Computed values

Within hybrid DFT (HSE06), substitutional N on the C site at the Ti3SiC2(0001)/4H-SiC(0001) interface (incorporated dose: 3.05x10^14 at/cm2) (remark: an idealized interface; the same calculation in r2SCAN failed its lab check on Si and Ge) is found to have a shift of the electron barrier (doped less clean) of -0.16 eV.
C in place of Ge at the interface of NiGe(212) on Ge(001) (1.55×10¹⁴ per cm²) was studied in hybrid DFT (HSE06) (remark: another sort of site lies lower; a coarse k-mesh; this method puts another site lower; a lone dopant may differ; an idealized interface; the same calculation in r2SCAN failed its lab check), where its shift of the electron barrier (doped less clean) equals 0.01 eV.
Within hybrid DFT (HSE06), selenium replacing silicon at the interface between MoSi2(001) and Si(110) (incorporated dose: 1.59x10^14 at/cm2) (remark: an idealized interface; the same calculation in r2SCAN failed its lab check) is found to have a shift of the electron barrier (doped less clean) of -0.12 eV.
In in place of Ge or Si at the interface of Ti5Si3(0001) on Si0.5Ge0.5(111) (1.88×10¹⁴ per cm²) was studied in DFT (r2SCAN) (remark: another sort of site lies lower; an idealized interface; this method failed its lab check), where its shift of the electron barrier (doped less clean) equals 0.06 eV.